DFT results

Crystal & System & Theory & Remark & Quadrupole coupling eQVzz/h of ²⁵Mg [MHz] & Net spin on the atom (in its Voronoi cell) [electrons] \\
\hline
rock salt MgO & H–Ga defect pair ($\mathrm{H_{i}}$–$\mathrm{Ga_{Mg}}$), charge +1, spin 1/2, about C4v symmetry, nucleus: Mg with 6 O at 2.08 to 2.12 Å, 4.46 Å from the atom with the most spin, mean of 4 alike & r2SCAN on HSE06 geometries & this charge is never the stable one & -1.09 & 0.007 \\